First-principles data

r2SCAN+rVV10 predicts that the (010) surface of AgMgGaSe3 (Cm) has an ionization energy of 5.86 eV.
r2SCAN meta-GGA gives ordered In1.5Ga0.5O3(21-34) surface (#148) an ionization energy of 5.72 eV.
r2SCAN meta-GGA predicts that Na3MoN3(010) surface (#9) has an ionization energy of 2.28 eV.
r2SCAN+rVV10 gives Al2SiTe(0001) surface (#164) an ionization energy of 4.08 eV.
r2SCAN+rVV10 gives AlOF(100) surface (#62) an ionization energy of 7.85 eV.
r2SCAN meta-GGA predicts that GeSeS(100) surface (#24) has an ionization energy of 5.93 eV.
r2SCAN+rVV10 gives β-CdC2O4(11-1) surface an ionization energy of 7.15 eV.
r2SCAN+rVV10 predicts that CdInAsS(11-20) surface (#160) has an ionization energy of 5.50 eV.